Simulation summary

When the BiOCl(001) (P4/nmm)/NbRuSb(100) (F-43m) heterointerface is calculated with r2SCAN+rVV10 with HSE06 band edges (remark: this method missed its lab check), the ΔEc (BiOCl relative to NbRuSb) is -0.75 eV. We ran DFT-r2SCAN on tetragonal Sc3IrAu2 (space group P4/mmm) and found that its Vzz at the Ir nucleus is -3.95 ×10²¹ V/m², its EFG asymmetry (Ir) is 0.00, its modulus of the iridium nuclear quadrupole coupling e²Qq/h is 77.9 MHz, its highest pure quadrupole resonance frequency of iridium is 38.9 MHz, its Vzz at the Au nucleus is -0.93 ×10²¹ V/m² and its EFG asymmetry (Au) is 0.00. When tetragonal MgMn3C (space group P4mm) is calculated with r2SCAN+SOC, the orbital magnetic moment of carbon with spins along c is -0.003 μ_B and the orbital moment μL of C for spins parallel to the a axis is 0.000 μ_B. When tetragonal Ti2Co2Au (space group P4/mbm) is calculated with DFT-r2SCAN, the mean spins by Hirshfeld partitioning (Co) is 0.66 μB. We ran DFT-r2SCAN on the 197Au Mössbauer effect in tetragonal Sc5Fe2Au (space group I4/mcm) and found that its quadrupole splitting ΔEQ of Au is 0.42 mm/s, its Vzz at the Au nucleus is 3.97 ×10²¹ V/m² and its EFG asymmetry (Au) is 0.00. We ran r2SCAN+SOC on orthorhombic YCuS2 (space group P2_12_12_1) (remark: The undoped crystal's own electrons and holes change the coefficient by 10 μV/K or more up to 10¹⁸ per cm³ at 900 K, and the second set's often at heavier doping and lower temperature too. Those values hang on the gap, and on giving electrons and holes the same relaxation time. r2SCAN usually makes a gap too narrow. HSE06 gives these bands a gap of 2.10 eV) and found that its intrinsic carrier concentration ni at T = 600 K is 2.5e+14 cm⁻³. When triclinic CsPt(SO4)2 (space group P-1) is calculated with DFT-r2SCAN, the Cs RMS displacement per axis at 0 K is 0.048 Å, the Pt RMS displacement per axis at 0 K is 0.035 Å, the S RMS displacement per axis at 0 K is 0.047 Å and the O RMS displacement per axis at 0 K is 0.066 Å. We ran DFT-r2SCAN on orthorhombic ScVSb (space group Pnma) (remark: The state that began with all its spins parallel has lost its moments, and lies 143 meV per spin above this order in r2SCAN, which is far less than parallel spins do in the model. So its spins don't follow the model, and none of these values can be relied on) and found that its antiferromagnetic transition temperature is 625 K, its maximum magnon velocity is 98 km s⁻¹ and its smallest spin wave velocity is 71 km s⁻¹. We ran r2SCAN+SOC on orthorhombic CoNiP2 (space group Pmc2_1) and found that its Co orbital magnetic moment (spin quantization axis along b) is 0.007 μ_B and its orbital moment μL of Co for spins parallel to the a axis is 0.006 μ_B. We ran r2SCAN+rVV10 on tetragonal NaPb2AcSe4 (space group I4/mmm) and found that its rms thermal displacement of Na atoms parallel to c at 298 K is 0.152 Å, its 298 K rms displacement ⟨u_⊥c²⟩^(1/2) of sodium atoms is 0.147 Å, its rms thermal displacement of Pb atoms parallel to c at 298 K is 0.124 Å, its 298 K rms displacement ⟨u_⊥c²⟩^(1/2) of lead atoms is 0.126 Å, its rms thermal displacement of Ac atoms parallel to c at 298 K is 0.104 Å and its 298 K rms displacement ⟨u_⊥c²⟩^(1/2) of actinium atoms is 0.094 Å. When substitutional nickel on the tungsten site in rhombohedral Na3Ag3W2O6F6 (space group R-3) is calculated with r2SCAN with HSE06 band edges, the ZPL for capture of a valence-band hole (initial charge state -2) is 2.11 eV, the reorganization energy for hole capture by the q = -2 defect is 0.68 eV, the mean phonon energy ħω for hole capture at q = -2 is 29 meV, the PL band maximum ħω_max for radiative capture of a VBM hole in charge state -2 is 1.44 eV and the PL FWHM (300 K, hole capture, initial charge -2) is 0.46 eV. We ran r2SCAN with HSE06 band edges on W on Y's site in YAG (Y3Al5O12) (space group Ia-3d) and found that its luminescence band width at 300 K for capture of an electron by the defect with charge +2 is 0.73 eV. When the 193Ir Mössbauer effect in orthorhombic Y2Fe2RhIr2B4 (space group Fmmm) is calculated with DFT-r2SCAN, the quadrupole splitting ΔEQ of Ir is 3.62 mm/s, the Vzz at the Ir nucleus is 23.4 ×10²¹ V/m² and the EFG asymmetry (Ir) is 0.05. When p-type transport in monoclinic NaZn(SO4)F (space group C2/c) is calculated with HSE06+SOC, the Seebeck coefficient (1e+18 cm⁻³ doping, 300 K) is 690 uV/K, the Seebeck coefficient (1e+19 cm⁻³ doping, 300 K) is 492 uV/K, the Seebeck coefficient (1e+20 cm⁻³ doping, 300 K) is 297 uV/K and the Seebeck coefficient (1e+21 cm⁻³ doping, 300 K) is 128 uV/K. We ran DFT-r2SCAN on tetragonal BaNd2CoS5 (space group I4/mcm) and found that its Bader volume averaged over Ba sites is 26.1 Å³, its Bader volume averaged over Nd sites is 18.4 Å³, its Bader volume averaged over Co sites is 12.4 Å³ and its Bader volume averaged over S sites is 26.9 Å³. We ran r2SCAN with HSE06 band edges on V on Th's site in K3NaTh2O6 (space group C2/c) (site 4e at 0 0.25 0.25, in the growth that favours it most) and found that its defect formation energy of the +1 charge state for EF at the valence band edge is 0.01 eV, its defect formation energy of the 0 charge state for EF at the valence band edge is 2.68 eV, its defect formation energy of the -1 charge state for EF at the valence band edge is 6.26 eV and its defect formation energy of the -2 charge state for EF at the valence band edge is 10.76 eV. We ran DFT-r2SCAN on the 193Ir Mössbauer effect in tetragonal Y2RhIr (space group P4/mmm) and found that its quadrupole splitting ΔEQ of Ir is -0.05 mm/s. We ran DFT-r2SCAN on trigonal BiCoRuO6 (space group P312) and found that its Curie temperature is 160 K, its magnetic transition temperature (MFA) is 181 K, its Curie–Weiss θ is 181 K, its spin wave (SW) bandwidth WSW is 62 meV, its spin-wave stiffness is 366 meV Å² and its magnetic exchange stiffness (Aex) is 2.9 pJ/m. When La4NiSb (space group P21/m) is calculated with DFT-r2SCAN, the Vzz at the Ni nucleus is 5.78 ×10²¹ V/m², the EFG asymmetry (Ni) is 0.70, the modulus of the nickel nuclear quadrupole coupling e²Qq/h is 22.7 MHz, the highest pure quadrupole resonance frequency of nickel is 12.2 MHz, the Vzz at the Sb nucleus is -8.37 ×10²¹ V/m² and the EFG asymmetry (Sb) is 0.22. When orthorhombic Ba7Pd2Ag2 (space group Imm2) is calculated with DFT-r2SCAN, the Vzz at the Pd nucleus is 5.33 ×10²¹ V/m², the EFG asymmetry (Pd) is 0.33, the modulus of the palladium nuclear quadrupole coupling e²Qq/h is 85.0 MHz and the highest pure quadrupole resonance frequency of palladium is 25.0 MHz. We ran r2SCAN+rVV10 on monoclinic Ba3Au2Sb2 (space group C2/m) and found that its Vzz at the Au nucleus is 39.7 ×10²¹ V/m², its EFG asymmetry (Au) is 0.06, its modulus of the gold nuclear quadrupole coupling e²Qq/h is 525 MHz and its highest pure quadrupole resonance frequency of gold is 263 MHz. We ran r2SCAN with HSE06 band edges on substitutional niobium on the hafnium site in monoclinic Hf3SnO8 (space group P2) (Wyck. 1a, frac. coords. 0 0 0) (remark: further charges may be stable) and found that its classical barrier for nonradiative hole capture in charge state 0 is 3.62 eV. We ran r2SCAN+U+rVV10 shifted to the HSE06 gap on triclinic MnAuBr4 (space group P-1) and found that its index of refraction at 589 nm for light polarized 45° from the c-axis is 2.51, its RI at 589 nm (other vibration direction at 45° to the c-axis) is 2.08 and its index of refraction at 589 nm along a principal axis tilted 31° from b is 2.53. When hexagonal BaAuAs (space group P6_3/mmc) is calculated with r2SCAN+SOC (remark: The undoped crystal's own electrons and holes change the coefficient by 10 μV/K or more up to 10²⁰ per cm³ at 300 K, up to 10²⁰ at 600 K and up to 10²⁰ at 900 K, and the second set's often at heavier doping and lower temperature too. Those values, of which some even have their sign reversed, hang on the overlap, and on giving electrons and holes the same relaxation time. r2SCAN can close a real gap), the thermopower S (undoped, T = 600 K) is -8 uV/K. When the 197Au Mössbauer effect in rhombohedral LaMg2Au2Sn2 (space group R-3m) is calculated with DFT-r2SCAN, the quadrupole splitting ΔEQ of Au is 0.41 mm/s, the Vzz at the Au nucleus is 3.85 ×10²¹ V/m² and the EFG asymmetry (Au) is 0.00. We ran r2SCAN with HSE06's shift on amorphous AsSbSe (atomic ratio As:Sb:Se = 14:25:61) and found that its calculated E_Tauc is 1.528 eV and its refractive index at 1550 nm is 3.015. When Sr2Ir2Cu (space group Immm) is calculated with DFT-r2SCAN, the modulus of the iridium nuclear quadrupole coupling e²Qq/h is 169 MHz and the highest pure quadrupole resonance frequency of iridium is 85.3 MHz. We ran DFT-r2SCAN on monoclinic Na2ScTiS4 (space group P2/m) and found that its Bader volume averaged over Na sites is 8.9 Å³, its Bader volume averaged over Sc sites is 9.9 Å³, its Bader volume averaged over Ti sites is 10.1 Å³ and its Bader volume averaged over S sites is 29.3 Å³. When the 197Au Mössbauer effect in orthorhombic Ag2AuSbS4 (space group Pmn2_1) is calculated with DFT-r2SCAN, the quadrupole splitting ΔEQ of Au is -4.37 mm/s, the Vzz at the Au nucleus is -40.7 ×10²¹ V/m² and the EFG asymmetry (Au) is 0.26. We ran HSE06+SOC on In0.125Al0.1875Ga0.6875N/Al0.125Ga0.875N on GaN(0001) (remark: this method failed a lab check: barrier for holes) and found that its ΔEv (In0.125Al0.1875Ga0.6875N relative to Al0.125Ga0.875N) is 0.108 eV. When trigonal YScIrO6 (space group P-31c) is calculated with r2SCAN+SOC, the local orbital moment on Ir with [0.64 0 1] as the spin quantisation axis is -0.027 μ_B, the local orbital moment on O with [0.64 0 1] as the spin quantisation axis is 0.010 μ_B, the Ir orbital moment for magnetization along [120] is -0.020 μ_B and the O orbital moment for magnetization along [120] is 0.012 μ_B. We ran r2SCAN+rVV10 on Sr4PS2 (space group Cmcm) and found that its V/N is 30 Å³ per atom.